Task: estimate the DFT (LDA) result for Bi₂TeI [R3̄m] (biaxial ε∥ = -2.4%, (0001) plane).
Answer: strain-induced change in total energy 6.899 meV per atom and mean in-plane stress σ∥ (positive = tensile) -1.339 GPa

Q: What does rSCAN give for NaBrF₂ [R3̄m] (biaxial ε∥ = -3.6%, (0001) plane)?
A: The strain-induced change in total energy is 8.915 meV per atom and the mean in-plane stress σ∥ (positive = tensile) is -1.934 GPa.